Simulation summary

ZrSiO4 (space group I41/amd), Cu on Zr's site | hybrid DFT (HSE06) (remark: this method missed its lab check on levels) | no-phonon line energy for hole trapping by the defect in charge state -3: 4.95 eV | lattice relaxation energy for hole capture by the -3 charge state: 1.01 eV | average phonon energy ⟨ħω⟩ for hole trapping at a defect of charge -3: 78 meV | lower-bound estimate of the Huang–Rhys parameter S for hole trapping in charge state -3: 12.9 | crossing-point barrier for nonradiative multiphonon hole capture by the center in charge state -3: 3.86 eV | photoluminescence peak energy for radiative recombination of a valence-band hole with the defect in charge state -3: 3.94 eV
cubic AlP, Cu(Al) defect | DD-RSH-CAM (remark: this method missed its lab check on levels) | zero-phonon line for electron capture in charge state 0: 1.86 eV | lattice reorganization energy λ (e⁻ capture, initial q = 0): 0.25 eV | mean phonon energy of the q → q − 1 electron-capture transition with q = 0: 39 meV | lower bound on the Huang–Rhys factor S for electron capture in charge state 0: 6.4 | classical barrier for electron capture by multiphonon emission at a center of charge 0: 2.57 eV | peak emission energy E_em for electron capture at charge 0 (if radiative): 1.60 eV
monoclinic HfO2 (space group P21/c, no. 14), Br(O) defect, at the 4e position, surrounded by 3 hafnium and 1 oxygen atoms averaging 2.19 Å away | r2SCAN with HSE06 band edges (remark: an unsure finite-size correction; this method missed its lab check on levels) | zero-phonon line for electron capture in charge state +3: 4.66 eV | lattice reorganization energy λ (e⁻ capture, initial q = +3): 2.53 eV | mean phonon energy of the q → q − 1 electron-capture transition with q = +3: 52 meV | lower bound on the Huang–Rhys factor S for electron capture in charge state +3: 48.5 | classical barrier for electron capture by multiphonon emission at a center of charge +3: 0.45 eV | PL band width W(300 K) for electron capture by the +3 state: 0.98 eV
WO3 (space group P21/c), vanadium (V, which isn't a vacancy) on W's site | r2SCAN with HSE06 band edges (remark: this method missed its lab check on levels) | zero-phonon line for electron capture in charge state 0: 2.28 eV | lattice reorganization energy λ (e⁻ capture, initial q = 0): 0.44 eV | mean phonon energy of the q → q − 1 electron-capture transition with q = 0: 53 meV | classical barrier for electron capture by multiphonon emission at a center of charge 0: 1.94 eV | PL band width W(300 K) for electron capture by the 0 state: 0.41 eV
InAl3P4 (indium aluminum phosphide) (space group P-43m, no. 215), Pb(In) defect, alloy with an ordered atomic arrangement | DD-RSH-CAM (remark: a lower state may be missing; this method missed its lab check on levels) | no-phonon line energy for hole trapping by the defect in charge state 0: 1.96 eV | lattice relaxation energy for hole capture by the 0 charge state: 0.23 eV | average phonon energy ⟨ħω⟩ for hole trapping at a defect of charge 0: 41 meV | lower-bound estimate of the Huang–Rhys parameter S for hole trapping in charge state 0: 5.6 | crossing-point barrier for nonradiative multiphonon hole capture by the center in charge state 0: 3.28 eV | photoluminescence peak energy for radiative recombination of a valence-band hole with the defect in charge state 0: 1.73 eV
InAlP2 (space group P-4m2), Ba on In's site | DD-RSH-CAM (remark: a charge may not be stable; this method missed its lab check on levels) | zero-phonon line for electron capture in charge state 0: 1.59 eV | lattice reorganization energy λ (e⁻ capture, initial q = 0): 0.29 eV | mean phonon energy of the q → q − 1 electron-capture transition with q = 0: 26 meV | lower bound on the Huang–Rhys factor S for electron capture in charge state 0: 11.2 | classical barrier for electron capture by multiphonon emission at a center of charge 0: 1.45 eV | peak emission energy E_em for electron capture at charge 0 (if radiative): 1.30 eV
Al8As7Sb (space group F-43m, no. 216), K(Al) defect, site 16e of an ordered alloy, 4 As neighbours, ⟨d⟩ = 2.48 Å | r2SCAN with HSE06 band edges + a polaron self-interaction correction | zero-phonon line for electron capture in charge state -1: 0.33 eV | lattice reorganization energy λ (e⁻ capture, initial q = -1): 0.20 eV | mean phonon energy of the q → q − 1 electron-capture transition with q = -1: 34 meV | lower bound on the Huang–Rhys factor S for electron capture in charge state -1: 5.9 | classical barrier for electron capture by multiphonon emission at a center of charge -1: 0.02 eV
rhombohedral FOY, Ba(Y) defect | r2SCAN with HSE06 band edges + a polaron self-interaction correction (remark: a charge may not be stable; this method missed its lab check on levels) | zero-phonon line for electron capture in charge state 0: 5.12 eV | lattice reorganization energy λ (e⁻ capture, initial q = 0): 1.23 eV | mean phonon energy of the q → q − 1 electron-capture transition with q = 0: 43 meV | lower bound on the Huang–Rhys factor S for electron capture in charge state 0: 28.9 | classical barrier for electron capture by multiphonon emission at a center of charge 0: 3.07 eV | PL band width W(300 K) for electron capture by the 0 state: 0.66 eV
MgZnO2 (magnesium zinc oxide) (space group Pmc21, no. 26), B(O) defect, ordered alloy, substitution at a 2a site surrounded by 2 magnesium and 2 zinc atoms, on average 1.98 Å away | hybrid DFT (HSE06) (remark: a charge may not be stable) | no-phonon line energy for hole trapping by the defect in charge state +2: 2.74 eV | lattice relaxation energy for hole capture by the +2 charge state: 2.18 eV
rutile GeO2 (space group P42/mnm), Sc on Ge's site | r2SCAN with HSE06 band edges + a polaron self-interaction correction (remark: this method missed its lab check on levels) | zero-phonon line for electron capture in charge state 0: 3.11 eV | lattice reorganization energy λ (e⁻ capture, initial q = 0): 1.06 eV | mean phonon energy of the q → q − 1 electron-capture transition with q = 0: 66 meV | lower bound on the Huang–Rhys factor S for electron capture in charge state 0: 16.1 | classical barrier for electron capture by multiphonon emission at a center of charge 0: 0.98 eV | PL band width W(300 K) for electron capture by the 0 state: 0.67 eV
Mg3CdTe4 (magnesium cadmium telluride) (space group P-43m, no. 215), Rh(Cd) defect, alloy with an ordered atomic arrangement | r2SCAN+rVV10 with HSE06 band edges | no-phonon line energy for hole trapping by the defect in charge state -1: 1.92 eV | lattice relaxation energy for hole capture by the -1 charge state: 0.30 eV | average phonon energy ⟨ħω⟩ for hole trapping at a defect of charge -1: 21 meV | lower-bound estimate of the Huang–Rhys parameter S for hole trapping in charge state -1: 14.6 | crossing-point barrier for nonradiative multiphonon hole capture by the center in charge state -1: 2.17 eV | emission bandwidth at 300 K for hole capture by a center of charge -1: 0.30 eV
rutile F2Mg, Br(F) defect | hybrid DFT (HSE06) | zero-phonon line for electron capture in charge state +1: 7.15 eV | lattice reorganization energy λ (e⁻ capture, initial q = +1): 1.46 eV | mean phonon energy of the q → q − 1 electron-capture transition with q = +1: 57 meV | lower bound on the Huang–Rhys factor S for electron capture in charge state +1: 25.6 | classical barrier for electron capture by multiphonon emission at a center of charge +1: 5.54 eV | peak emission energy E_em for electron capture at charge +1 (if radiative): 5.69 eV
cubic O3Sc2 (space group Ia-3, no. 206), Co(Sc) defect, substitutional site 8a, coordination number 6 with O ligands, mean bond length at the site 2.12 Å | hybrid DFT (HSE06) (remark: this method missed its lab check on levels) | zero-phonon line for electron capture in charge state 0: 3.57 eV | lattice reorganization energy λ (e⁻ capture, initial q = 0): 0.95 eV | mean phonon energy of the q → q − 1 electron-capture transition with q = 0: 70 meV | lower bound on the Huang–Rhys factor S for electron capture in charge state 0: 13.5 | classical barrier for electron capture by multiphonon emission at a center of charge 0: 1.80 eV | peak emission energy E_em for electron capture at charge 0 (if radiative): 2.62 eV
Al4AsSb3 (space group P-43m, no. 215), F(Sb) defect, alloy with an ordered atomic arrangement | r2SCAN+rVV10 with HSE06 band edges | zero-phonon line for electron capture in charge state +2: 0.99 eV | lattice reorganization energy λ (e⁻ capture, initial q = +2): 0.43 eV | mean phonon energy of the q → q − 1 electron-capture transition with q = +2: 15 meV | lower bound on the Huang–Rhys factor S for electron capture in charge state +2: 29.2 | classical barrier for electron capture by multiphonon emission at a center of charge +2: 0.19 eV | PL band width W(300 K) for electron capture by the +2 state: 0.35 eV
CuAu-ordered AlAs2Ga (space group P-4m2, no. 115), Nb(Al) defect, alloy with an ordered atomic arrangement | r2SCAN with HSE06 band edges | zero-phonon line for electron capture in charge state +1: 1.27 eV | lattice reorganization energy λ (e⁻ capture, initial q = +1): 0.10 eV | PL band width W(300 K) for electron capture by the +1 state: 0.17 eV
BiSbTe3 (space group P2/m, no. 10), Re(Bi) defect, alloy with an ordered atomic arrangement | hybrid DFT (HSE06) (remark: an unsure finite-size correction; this method missed its lab check on levels) | no-phonon line energy for hole trapping by the defect in charge state 0: 0.45 eV | lattice relaxation energy for hole capture by the 0 charge state: 0.09 eV | photoluminescence peak energy for radiative recombination of a valence-band hole with the defect in charge state 0: 0.36 eV | emission bandwidth at 300 K for hole capture by a center of charge 0: 0.16 eV